Simulation summary

We ran GFN1-xTB (tight binding) on GaAl2P3 (I-4m2) and found that its volume is 21.8 A^3/atom. When an isolated sheet of tin lead oxide Sn3PbO4 is calculated with PET-MAD-S 1.6 (machine-learned potential), the lowest optical-branch frequency at the BZ center (negative for an imaginary mode) is 64.13 cm-1.